DFT results

HfPtS4 in P2/m; MACE-MPA-0 (machine-learned potential) (remark: doubtful: it includes the strain energy of another functional's geometry); formation energy per atom -0.84 eV atom⁻¹
Al5Sb4Bi in No. 119; PET-OMAD-S (machine-learned potential); formation energy per atom -0.07 eV atom⁻¹
SnPbGe2P2As2 in Cm; PBE (remark: doubtful: it includes the strain energy of another functional's geometry); formation energy per atom 0.08 eV atom⁻¹
Ir6ScBaSi4 in No. 191; PET-OMAD-S (machine-learned potential); formation energy per atom -0.72 eV atom⁻¹
PbGe4Se2Te3 in No. 8; PBEsol; formation energy per atom -0.19 eV atom⁻¹
CSi2O6 in No. 21; r2SCAN; formation energy per atom -2.24 eV atom⁻¹
θ-Ni2Si in No. 194; LDA; formation energy per atom -0.55 eV atom⁻¹; vs lab value: Ni2Si (anti-PbCl2 type, low-temperature form, Pnma): formation enthalpy = -132 kJ/mol (298 K)
AlInCdO4 in No. 160; r2SCAN; formation energy per atom -2.12 eV atom⁻¹
ordered MgTe0.75S0.25 in No. 8; AM05 (remark: doubtful: it includes the strain energy of another functional's geometry); formation energy per atom -0.90 eV atom⁻¹
WSO6 in No. 123; PBE (remark: doubtful: it includes the strain energy of another functional's geometry); formation energy per atom -0.88 eV atom⁻¹
NiY3B5C2 in No. 63; PBE; formation energy per atom -0.30 eV atom⁻¹
Al3Sc4N7 in No. 166, R-3m ordering, 43% unlike pairs; MACE-MPA-0 (machine-learned potential); formation energy per atom -1.60 eV atom⁻¹
GeBiGaTe4 in I-4m2; PET-MAD-S 1.6 (machine-learned potential); formation energy per atom -0.04 eV atom⁻¹
V3Ga3As8 in No. 174; r2SCAN+rVV10; formation energy per atom 0.03 eV atom⁻¹
WAg in Pmma; revTPSS; formation energy per atom 0.68 eV atom⁻¹
MgRuP2 in R3m; PBEsol; formation energy per atom -0.06 eV atom⁻¹
Ti5NbC2N2 in No. 5; MACE-MPA-0 (machine-learned potential); formation energy per atom -1.09 eV atom⁻¹
ordered Ga0.5Al0.5 in No. 221; PBEsol; formation energy per atom 0.07 eV atom⁻¹
ScGaO3 in C2/c; PBEsol; formation energy per atom -2.63 eV atom⁻¹
ordered Pb3SnSe1.5Te2.5 in No. 38; PET-OMat-S (machine-learned potential); formation energy per atom -0.43 eV atom⁻¹
Mn3Pb2YO8 in No. 123; PBE+U; formation energy per atom -2.16 eV atom⁻¹
NbTaCN in No. 160; PBE (remark: doubtful: it includes the strain energy of another functional's geometry); formation energy per atom -0.83 eV atom⁻¹
Fe3Mn in No. 187; PW91 (remark: doubtful: it includes the strain energy of another functional's geometry); formation energy per atom 0.14 eV atom⁻¹
Sn2ScAuO6 in No. 25; PBEsol; formation energy per atom -1.55 eV atom⁻¹